Simulation summary

## second transition state of Ge-O bond breaking during aqueous etching of GeO2 with H3PO4 (modeled by the Ge(OH)3-OGe(OH)3 cluster), 1 further explicit water, etchant at 1 mol/L, associative path; at this point: H transfer
ωB97M-V/SMD//B3LYP-D4 results
Ge-O Wiberg bond order (bond to the leaving group): 0.71
intrinsic atomic orbital charge on the central Ge: 1.76 e
intrinsic atomic orbital charge on the leaving O: -0.93 e

## MnP-type RhSi(011) slab with one Ir-for-Si substitution 1.4 Å from its Si-terminated surface, axes b < a < c
BEEF-vdW on rescaled rev-vdW-DF2 geometries results
remark: the same calculation in rev-vdW-DF2 missed its lab check on pure metals
substitution energy (Ir taken from solid Ir, Si returned to solid Si): 3.02 eV
segregation energy (from the like site 4.2 Å deep, negative if this site is favored): -0.53 eV

## reaction chd* → cyclo[CH2CHCHCHCHCH]* + H* on Rh(111) precovered with 1.9 (Cp) per nm², 1.57 nm² cell, chd: 1,3-cyclohexadiene
harmonic transition-state theory on rev-vdW-DF2 results
remark: this method missed its lab check on clean surfaces' barriers; any barrier to entering the layer is left out; may be too fast, as any rise to the separated fragments isn't counted
log10 of the reaction probability per collision from the gas (300 °C, if the layer doesn't block it): 0.0

## hydroxylated (101) face of α-cristobalite SiO2 with 4.9 OH nm⁻² present as single silanols, band of the O-H stretch of OH bonded to Si (one mode per cell) at the reacting site after the step O-HfBr3* + NH3 → O-HfBr2(NH2)* + HBr (earlier: HfBr4 binds at O-H and loses Br as HBr), 1.6 nm² cell
PBEsol results
remark: such values missed their lab check in r2SCAN+rVV10; another conformer than in r2SCAN+rVV10; the product may have lower forms
harmonic wavenumber: 3639 cm-1